Calculated properties

At the r²SCAN+rVV10 level, the (0001) face of Sb<sub>8</sub>Te<sub>3</sub> [R-3m] shows a surface energy of 0.21 J/m2.
At the r²SCAN+rVV10 level, CaIn<sub>2</sub>I<sub>8</sub> [C2/m] shows a density of 4.49 g/cm³, an energy above competing phases of 30 meV/atom and a cohesive energy of 2.66 eV/atom.
According to r²SCAN, Pt<sub>2</sub>Cu [P-3m1] has a bulk modulus of 235 GPa.
At the r²SCAN level, Zn<sub>5</sub>Al<sub>4</sub> [I4/mmm] shows a density of 5.29 g/cm³, an energy above competing phases of 40 meV/atom, a cohesive energy of 2.37 eV/atom and a states at Fermi level of 0.28 per eV per atom.
According to RPBE, the (010) face of Tl<sub>4</sub>GeS<sub>4</sub> [Cc] (remark: relaxed again to a b axis 19% longer than its try's) has an adsorption energy of H by RPBE of 1.19 eV.
According to r²SCAN+rVV10, ordered Ga<sub>0.5</sub>Al<sub>0.5</sub>O [R-3m] has a volume of 10.2 Å³/atom.
According to r²SCAN, the (112) face of La<sub>2</sub>Au<sub>5</sub>Ge<sub>3</sub> [P4mm] has a surface energy of 0.88 J/m2.
At the the study of adsorption in HSE06+D4 (starting from r²SCAN's structures) level, the (11-2) face of TiNb<sub>5</sub>C<sub>4</sub> [C2/m] shows an adsorption energy of H by HSE06+D4 of -1.28 eV, an adsorption energy of N by HSE06+D4 of -4.47 eV and an adsorption energy of H less that of N by HSE06+D4 of 3.186 eV.
According to r²SCAN, Ta<sub>4</sub>Ni<sub>2</sub>N [Fd-3m] has a magnetic moment of 0.00 μB/atom.
According to r²SCAN, Tb4Pt3Zn [Pm] has a shear modulus of 31 GPa and a Young's modulus of 83 GPa.
At the r²SCAN+rVV10 level, Sb<sub>2</sub>Si<sub>3</sub>O<sub>9</sub> [P6<sub>3</sub>/m] shows a magnetic moment of 0.00 μB/atom.
At the r²SCAN level, Fe<sub>6</sub>Ga<sub>2</sub>Al [P-3m1] shows a largest atomic moment of 2.62 μB, a magnetisation of 1.55 T, a size of the spin polarisation at Fermi level of 8 % and a lead of parallel spins over the best other order of 113 meV per magnetic atom.